Simulation summary

Compound & Case & Method & Remark & Result \\
\hline
Au atom inserted into amorphous Ta$_4$N & relaxed from the largest voids, mean over sites & PBEsol on r²SCAN geometries & not checked against measurements; a learned potential made the glass & solution energy (against bulk Au) -0.52 eV \\
hydroxylated (101) face of α-cristobalite SiO$_2$ with 4.9 OH nm⁻² present as single silanols & band of the bend of OH bonded to Si (mixed with the motion of the slab's own bonds; the lower in wavenumber of 2 such; one mode per cell) at the reacting site after the step O-HfCl3* + N2H4 → O-HfCl2(NHNH2)* + HCl (earlier: HfCl4 binds at O-H and loses Cl as HCl), 1.6 nm² cell & r²SCAN+rVV10 & not checked against measurements; the product may have lower forms; less sure, as it couples to atoms that were held & infrared intensity (per cell, field normal to the surface) 120 km/mol \\
inward O transport at the ε-TaN(10$\bar{1}$1) surface terminated by N & the most weakly bound atom of an adsorbed layer of 4.8 O atoms/nm² (4 per cell), with the others left on the surface, from its most stable site up to 2.15 Å deep to that 2.15 to 4.3 Å deep & r²SCAN+rVV10 + harmonic transition-state theory on rescaled rev-vdW-DF2 geometries and vibrations & not checked against measurements; metastable, as a structure with another adatom moved lies lower; the saddle leads to a state with a displaced host atom & log10 of the rate constant in s⁻¹ (200 °C) -17.2; log10 of the rate constant in s⁻¹ (300 °C) -11.9; log10 of the rate constant in s⁻¹ (400 °C) -8.1 \\
hafnon (HfSiO$_4$) & complex formed by a P-on-Si substitution and a Si-on-Hf antisite defect (PSi–SiHf), charge +1, atom: P with 4 O at 1.51 to 1.56 Å, part of the defect & r²SCAN ΔSCF & such values missed their lab check, which had only other elements & core-level P 2p binding-energy shift (relative to P on Si's site at charge +1) -0.59 eV; initial-state part of the P 2p shift (relative to P on Si's site at charge +1) -0.61 eV; final-state (screening) part of the P 2p shift (relative to P on Si's site at charge +1) 0.02 eV \\